Calculated properties

amorphous Si39Se50Te11 by r²SCAN+rVV10 (remark: a learned potential made the glass) => harmonic lattice specific heat CV at 100 K 0.214 J g⁻¹ K⁻¹, harmonic lattice specific heat CV at 150 K 0.269 J g⁻¹ K⁻¹, harmonic lattice specific heat CV at 200 K 0.305 J g⁻¹ K⁻¹, harmonic lattice specific heat CV at 250 K 0.328 J g⁻¹ K⁻¹, harmonic lattice specific heat CV at 300 K 0.343 J g⁻¹ K⁻¹, harmonic lattice specific heat CV at 400 K 0.360 J g⁻¹ K⁻¹
amorphous Si39Y36Al25 oxynitride with 20% N by r²SCAN+rVV10 (remark: a learned potential made the glass; this method failed its lab check; its conductivities tend to be low) => κAF(300 K) 0.869 W/mK, thermal diffusivity κ/(ρc) at 300 K 0.398 mm²/s